Simulation summary

Compound; System; Method; Remark; E_diss at 0 K [eV]
loss of NH3⁺ from gaseous BCl(NH3)⁺ to leave neutral BCl; -; ωB97M-V//ωB97X-D3(BJ); not checked against measurements; 3.69
loss of CO⁺ from gaseous W(C2H4)(CO)5⁺ to leave neutral W(C2H4)(CO)4; -; ωB97M-V//ωB97X-D3(BJ); "not checked against measurements; far from the other functionals"; 8.23
Al(OH)2⁻ + F dissociation channel of isolated AlF(OH)2⁻; -; ωB97M-V//ωB97X-D3(BJ); not checked against measurements; 5.47
WHCl4⁺ + Cl dissociation channel of the isolated, rearranged WHCl5⁺ ion; -; ωB97M-V//ωB97X-D3(BJ); not checked against measurements; 3.04
unimolecular gas-phase decomposition of the rearranged WH2Cl4 monocation to WH2Cl3 + Cl⁺; -; ωB97M-V//ωB97X-D3(BJ); "not checked against measurements; a structure keeps a stray imaginary mode"; 7.94
the gas-phase dissociation TeI4⁻ → TeI3 + I⁻; -; ωB97M-V//ωB97X-D3(BJ); not checked against measurements; 1.66
gas-phase dissociation GeH2Et⁻ → GeHEt⁻ + H; -; ωB97M-V//ωB97X-D3(BJ); not checked against measurements; 3.03
loss of Cl⁻ from the loosely bound NFCl⁻ complex to give NF in the gas phase; -; ωB97M-V//ωB97X-D3(BJ); "not checked against measurements; a ground state's spin is unsure"; 0.12
gas-phase dissociation BH2(OiPr)⁺ → BH2⁺ + OiPr; -; ωB97M-V//ωB97X-D3(BJ); not checked against measurements; 4.29
gas-phase dissociation Cu(acac)(NH3)⁺ → Cu(NH3)⁺ + acac; acac: acetylacetonato; ωB97M-V//ωB97X-D3(BJ); "not checked against measurements; the double hybrid and the other functionals disagree"; 3.15
the gas-phase dissociation Rh(acac)⁻ → Rh⁻ + acac; acac: acetylacetonato; ωB97M-V//ωB97X-D3(BJ); "not checked against measurements; a ground state's spin is unsure; spin-contaminated; an atom's spin-orbit lowering may be too small"; 2.99
NiCl(C2H4)⁺ + Cl dissociation channel of the isolated, rearranged NiCl2(C2H4)⁺ ion; -; ωB97M-V//ωB97X-D3(BJ); not checked against measurements; 1.90
gas-phase dissociation AsH(iPr)⁻ → As(iPr) + H⁻; -; ωB97M-V//ωB97X-D3(BJ); not checked against measurements; 3.19
CrO2Cl⁻ + Cl dissociation channel of isolated CrO2Cl2⁻; -; ωB97M-V//ωB97X-D3(BJ); "not checked against measurements; unsure, as CCSD(T) disagrees; the double hybrid and the other functionals disagree"; 3.32
Cl⁻ formation from gas-phase TiCl4(OH2)⁻ by neutral loss of TiCl3(OH2); -; ωB97M-V//ωB97X-D3(BJ); not checked against measurements; 2.51
the gas-phase dissociation SnBr3I⁻ → SnBr3 + I⁻; -; ωB97M-V//ωB97X-D3(BJ); not checked against measurements; 1.99